First-principles data

Task: estimate the harmonic transition-state theory on r2SCAN+rVV10//rev-vdW-DF2 result for cyclo[C(CH$_2$CH$_3$)(SiI$_3$)CHCHCHCH]* + * → cyclo[C(CH$_2$CH$_3$)(SiI$_2$)CHCHCHCH]* + I* on CoSi$_2$(110) (Co/Si-terminated) (remark: the same calculation in rev-vdW-DF2 missed its lab check on barriers; further bonds break past the saddle).
Answer: log10 of the forward rate constant in s⁻¹ at 200 °C 10.4, log10 of the forward rate constant in s⁻¹ at 300 °C 10.9, log10 of the forward rate constant in s⁻¹ at 400 °C 11.3, log10 of the reverse rate constant in s⁻¹ at 300 °C, per site at unit coverages -8.9 and log10 of the reactive uptake coefficient per gas-surface collision at T = 300 °C 0.0

Q: What does harmonic transition-state theory on r2SCAN+rVV10//rev-vdW-DF2 give for Al(CH$_3$)$_2$Cl* → Al(CH$_3$)$_2$* + Cl* on Al/Ni-terminated NiAl(110) with 7.5 Cl/nm² preadsorbed (A = 0.94 nm²) (remark: the same calculation in rev-vdW-DF2 missed its lab check on clean surfaces' barriers; the layer rearranges into a higher form than its reference, and a lower one may exist; an adsorbed state may be short-lived; no saddle was found on the path; may be too fast, as any rise to the separated fragments isn't counted)?
A: The log10 of the forward rate constant in s⁻¹ at 200 °C is 3.7, the log10 of the forward rate constant in s⁻¹ at 300 °C is 5.4 and the log10 of the forward rate constant in s⁻¹ at 400 °C is 6.7.

Q: What does harmonic transition-state theory on r2SCAN+rVV10//rev-vdW-DF2 give for Si$_2$H$_6$* dissociation to SiH$_3$SiH$_2$* + H* on Si/Mo(321) with 5.4 Si atoms/nm² (A = 1.11 nm²) (remark: the same calculation in rev-vdW-DF2 missed its lab check on clean surfaces' barriers; an adsorbate has partly split; it may split as it lands)?
A: The log10 of the forward rate constant in s⁻¹ at 200 °C is 11.6, the log10 of the forward rate constant in s⁻¹ at 300 °C is 11.9 and the log10 of the forward rate constant in s⁻¹ at 400 °C is 12.1.

Q: What does harmonic transition-state theory on RPBE//rev-vdW-DF2 give for the elementary step CCCHCHCC* → CHCHCC* + C2* on Ti$_5$Si$_3$(0001) with mixed Si/Ti termination (remark: the program warned about an electronic state)?
A: The log10 of the forward rate constant in s⁻¹ at 200 °C is 0.6, the log10 of the forward rate constant in s⁻¹ at 300 °C is 2.8 and the log10 of the forward rate constant in s⁻¹ at 400 °C is 4.3.

Q: What does harmonic transition-state theory on rev-vdW-DF2 give for the reaction Al(C2H5)(EtCp)* → Al(C2H5)* + (EtCp)* on Al/Ru-terminated RuAl(110) (remark: this method missed its lab check on barriers; an adsorbate's ring lies on the surface, and has nearly left its metal)?
A: The log10 of the forward rate constant in s⁻¹ at 200 °C is 10.4, the log10 of the forward rate constant in s⁻¹ at 300 °C is 11.0 and the log10 of the forward rate constant in s⁻¹ at 400 °C is 11.3.

Q: What does harmonic transition-state theory on RPBE//rev-vdW-DF2 give for Ir–CH$_2$CHCHCH bond cleavage in adsorbed Ir(CH$_2$CHCHCH), giving Ir* + CH$_2$CHCHCH*, on Ir(100)?
A: The log10 of the forward rate constant in s⁻¹ at 200 °C is 3.9, the log10 of the forward rate constant in s⁻¹ at 300 °C is 5.5, the log10 of the forward rate constant in s⁻¹ at 400 °C is 6.6 and the log10 of the reverse rate constant in s⁻¹ at 300 °C, per site at unit coverages is 5.0.

Q: What does harmonic transition-state theory on RPBE//rev-vdW-DF2 give for the reaction AlH3Cl* → AlH2Cl* + H* on Al-terminated Ni2Al3(10-11)?
A: The log10 of the forward rate constant in s⁻¹ at 200 °C is 10.7, the log10 of the forward rate constant in s⁻¹ at 300 °C is 11.2, the log10 of the forward rate constant in s⁻¹ at 400 °C is 11.6 and the log10 of the reverse rate constant in s⁻¹ at 300 °C, per site at unit coverages is 10.0.

Q: What does harmonic transition-state theory on r2SCAN+rVV10//rev-vdW-DF2 give for the reaction Al(Me-amd)(C2H5)* → Al(C2H5)* + Me-amd* on Al/Cu-terminated η2-CuAl(001) (axes b < c < a) (Me-amd: N,N'-dimethylacetamidinate) (remark: the same calculation in rev-vdW-DF2 missed its lab check on barriers)?
A: The log10 of the forward rate constant in s⁻¹ at 200 °C is 1.4, the log10 of the forward rate constant in s⁻¹ at 300 °C is 3.6, the log10 of the forward rate constant in s⁻¹ at 400 °C is 5.1 and the log10 of the reverse rate constant in s⁻¹ at 300 °C, per site at unit coverages is 7.5.

Task: estimate the harmonic transition-state theory on optB88-vdW//rev-vdW-DF2 result for H$_2$O$_2$* → 2 OH* on O-precovered Rh(111) (11.9 O/nm²) (A = 1.01 nm²) (remark: the same calculation in rev-vdW-DF2 missed its lab check on clean surfaces' barriers).
Answer: log10 of the forward rate constant in s⁻¹ at 200 °C 9.4, log10 of the forward rate constant in s⁻¹ at 300 °C 10.1, log10 of the forward rate constant in s⁻¹ at 400 °C 10.5 and log10 of the reverse rate constant in s⁻¹ at 300 °C, per site at unit coverages 1.2

Task: estimate the harmonic transition-state theory on rev-vdW-DF2 result for SiH$_3$N(C(CH$_3$)(NCH(CH$_3$)$_2$))(CH(CH$_3$)$_2$)* → SiH$_2$N(C(CH$_3$)(NCH(CH$_3$)$_2$))(CH(CH$_3$)$_2$)* + H* on Cu(111) (remark: this method missed its lab check on barriers; a lower, chelated state may have been missed).
Answer: log10 of the forward rate constant in s⁻¹ at 200 °C 13.0, log10 of the forward rate constant in s⁻¹ at 300 °C 13.1 and log10 of the forward rate constant in s⁻¹ at 400 °C 13.1

Task: estimate the harmonic transition-state theory on RPBE//rev-vdW-DF2 result for CH$_2$C(C)CH* splitting into CH$_2$CC* and CH* on the (110) facet of D0₂₃-ZrAl$_3$, Al-terminated.
Answer: log10 of the forward rate constant in s⁻¹ at 200 °C -2.1, log10 of the forward rate constant in s⁻¹ at 300 °C 0.7, log10 of the forward rate constant in s⁻¹ at 400 °C 2.7 and log10 of the reverse rate constant in s⁻¹ at 300 °C, per site at unit coverages 3.6

Q: What does harmonic transition-state theory on RPBE//rev-vdW-DF2 give for the reaction Cu(dmap)2* → Cu(dmap)* + dmap* on Al-terminated θ-CuAl2(001) precovered with 10.9 O per nm² (1.83 nm² cell, dmap: 1-dimethylamino-2-propoxide) (remark: the surface itself rearranges; the layer rearranges into a higher form than its reference, and a lower one may exist; an adsorbed state may be short-lived; it may split as it lands; the layer has a lower arrangement that the search missed)?
A: The log10 of the forward rate constant in s⁻¹ at 200 °C is 3.2, the log10 of the forward rate constant in s⁻¹ at 300 °C is 4.6 and the log10 of the forward rate constant in s⁻¹ at 400 °C is 5.6.